rhombohedral Bi$_{2}$Te$_{3}$ (R$\bar{3}$m), freestanding sheet, 3 layers thick by r2SCAN+D3(BJ) -> electron affinity (EA) 4.39 eV; vs lab value: Bi2Te3 (R-3m): electron affinity 5.2 eV
GeP3 (R-3m), (10-11) surface, 10.3 Å film by GGA-PBEsol -> mean nearest-neighbour distance 2.283 Å, film thickness (nucleus to nucleus) 7.812 Å, minimum nearest-neighbour distance 2.215 Å
Fe3Al (Fm-3m), (110) surface, 8.0 Å film by r²SCAN -> net magnetic moment μ 1.85 μB/atom
Ga3AlSb2As2 (Pm) by GGA-PBEsol -> enthalpy of formation -0.22 eV/atom
orthorhombic InGa$_{2}$As$_{3}$ (100) surface (Imm2), t$_{film}$ = 8.1 Å by LDA -> surface energy 0.71 J/m2
trigonal In$_{2}$SeS (P$\bar{3}$m1) by PBE+D3(BJ) -> enthalpy of formation -0.53 eV/atom
rhombohedral Na$_{2}$HCl (R$\bar{3}$m), S$_{Cl}$, -0.8% equibiaxial strain in (0001) ∥ cubic {111}, replacing 1 in every 7 by GGA-PBE -> total spin moment per cell 1 μB, highest spin moment of any atom 0.836 μB
GeS (R3m), neutral Cu interstitial, 32-atom cell, S-rich by GGA-PBEsol (remark: doubtful) -> formation energy E$_{f}$ 1.55 eV
SnGeO4 (Cmmm), (010) surface, 10.0 Å film by HSE06@PBE -> ionization energy 8.54 eV
B1 PbSe, Li$_{i}$ (q = 0), 32 atoms per supercell, pure elements as reference by PET-OMAD-S (machine-learned potential) -> formation energy E$_{f}$ -0.81 eV
orthorhombic PtNiGeSi (010) surface (Pmc2$_{1}$), t$_{film}$ = 17.9 Å by GGA-PBEsol -> work function 4.84 eV
trigonal BaSr$_{2}$Sn$_{3}$O$_{9}$ (P$\bar{3}$m1) by GGA-PBEsol -> atomic volume 14.2 Å³/atom
hexagonal LaCl3 (P63/m), neutral La vacancy, 24-atom cell by r²SCAN -> total spin moment per cell 3 μB, highest spin moment of any atom 0.356 μB
orthorhombic CsYHgSe$_{3}$ (110) surface (Cmcm), t$_{film}$ = 8.1 Å by GGA-PBEsol -> ionization energy 5.27 eV
Sc2YN3 (P-3m1), (10-10) surface, 11.3 Å film by GGA-PBE -> work function 3.62 eV
Zr$_{2}$CS MAX phase (11$\bar{2}$0) surface, t$_{film}$ = 8.6 Å by r2SCAN+rVV10 -> work function 3.23 eV
defect chalcopyrite ZnGa$_{2}$Se$_{4}$ by GGA-PBEsol -> atomic volume 23.5 Å³/atom
hcp Tc (P63/mmc), (10-10) surface, 9.4 Å film by GGA-PBEsol -> mean nearest-neighbour distance 2.642 Å, film thickness (nucleus to nucleus) 7.639 Å, minimum nearest-neighbour distance 2.613 Å
NiFe (Cccm), (001) surface, 6.2 Å film by EAM (force field) -> surface energy 1.84 J/m2
wurtzite MgO (10$\bar{1}$0) surface, t$_{film}$ = 11.5 Å by GGA-PBE -> theoretical lowest direct band-gap energy E$_{dir}$ 2.937 eV; vs lab value: bulk MgO (Fm-3m): band gap 7.8 eV (direct)
zincblende GaBi (110) surface, t$_{film}$ = 8.9 Å by GGA-PBEsol -> mean nearest-neighbour distance 2.730 Å, film thickness (nucleus to nucleus) 7.337 Å, minimum nearest-neighbour distance 2.720 Å
hexagonal Ni$_{4}$InSb (11$\bar{2}$0) surface (P$\bar{6}$m2), t$_{film}$ = 8.4 Å by vdW-DF-cx (remark: doubtful: it includes the strain energy of another functional's geometry) -> surface energy 1.40 J/m2
orthorhombic Ni$_{2}$Ge (Pnma) by r²SCAN -> density of states within about 0.4 eV of the Fermi energy 0.465 states/eV per atom
orthorhombic SnGeSi$_{2}$O$_{8}$ (Immm), V$_{O}$ (q = 0) (next to 1 Ge, 1 Si and 1 Sn), 36 atoms per supercell, pure elements as reference by SevenNet-l3i5+D3(BJ) (machine-learned potential) -> formation energy E$_{f}$ 3.68 eV